[DFT-r2SCAN] LaYO₂Te in No. 107: bulk modulus = 78 GPa